First-principles data

Q: What does DFT (PBE) give for GeSi₃O₈ (C2, monoclinic) ((001) biaxial strain, ε = -1.5%)?
A: The electron effective mass is 0.61 mₑ.

Task: estimate the r²SCAN+rVV10 result for In₄AlP₅ (R3m, rhombohedral).
Answer: electron effective mass 0.11 mₑ

Q: What does DFT (PBE) give for GeSc4Te7 (P-3m1) (-0.8% biaxial strain in the (0001) plane)?
A: The electron effective mass is 0.57 mₑ.

Q: What does DFT-LDA give for GeSi2N4 (Cc) (-2.25% biaxial strain in the (001) plane, other dimensions held)?
A: The electron effective mass is 0.68 mₑ.

Q: What does DFT (PBEsol) give for Li2PtH4 (I4/mmm)?
A: The electron effective mass is 0.35 mₑ.

Task: estimate the DFT (PBE) result for ScAlN₂ (Cm, monoclinic).
Answer: electron effective mass 0.79 mₑ

Q: What does BLYP give for CuGa2Al3O8 (P1)?
A: The electron effective mass is 0.59 mₑ.

Task: estimate the PBEsol+D3(BJ) result for 3R-WS₂ (R3m, rhombohedral) ((0001)-plane biaxial strain: -2.25%, cell clamped out of plane).
Answer: electron effective mass 0.40 mₑ

Q: What does DFT-LDA give for RbLiO (P63/mmc)?
A: The electron effective mass is 0.36 mₑ.

Q: What does DFT (PBEsol) give for matlockite PbFCl (P = 4 GPa)?
A: The electron effective mass is 0.39 mₑ.

Task: estimate the DFT (PBE) result for SrPbZrSnO₆ (Pm, monoclinic).
Answer: electron effective mass 0.44 mₑ

Q: What does PBE+D3(BJ) give for Ga₄Al₄P₇As (P3m1, trigonal)?
A: The electron effective mass is 0.32 mₑ.

Task: estimate the DFT (PBE) result for Li4Cl3Br (C2/m) (+2.4% biaxial strain in the (010) plane).
Answer: electron effective mass 0.45 mₑ

Task: estimate the PBE+D3(BJ) result for TiSn₂S₆ (P3̄m1, trigonal) ((0001)-plane biaxial strain: +2.4%, cell clamped out of plane) (remark: doubtful).
Answer: electron effective mass 0.45 mₑ

Task: estimate the PBE+D3 result for SiO₂ (P6₃22, hexagonal) ((112̄0) biaxial strain, ε = +1.5%).
Answer: electron effective mass 0.56 mₑ
When SiO2 (amorphous) is measured, the electron mass is 0.5 m_e (film, tunnelling effective mass, thermally grown thin oxide, Fowler-Nordheim tunnelling).

Task: estimate the DFT (PBEsol) result for orthorhombic FeS₂.
Answer: electron effective mass 1.44 mₑ